{"compound": "TaC", "space_group": "Fm-3m", "system": "randomly placed Ru atoms on Ta sites, 2.9 per 100 lattice sites, or 6% of the Ta sites", "method": "DFT (PBEsol)", "typical Ru–Ru nearest-neighbor distance [angstrom]": 4.80, "typical distance d(Ru–Ta) to the closest Ta atom [angstrom]": 2.97, "typical distance d(Ru–C) to the closest C atom [angstrom]": 2.16, "typical Ta–Ta nearest-neighbor distance [angstrom]": 3.10, "typical distance d(Ta–C) to the closest C atom [angstrom]": 2.20, "typical C–C nearest-neighbor distance [angstrom]": 3.11}
{"compound": "tetragonal Ru₂Al₃", "space_group": "I4/mmm", "system": "vacancies created by randomly removing Ru atoms, Ru-site fraction 8%, overall site fraction 3.0/100", "method": "DFT (PBEsol)", "typical Ru–Ru nearest-neighbor distance [angstrom]": 3.01, "typical distance d(Ru–Al) to the closest Al atom [angstrom]": 2.50, "typical Al–Al nearest-neighbor distance [angstrom]": 2.70}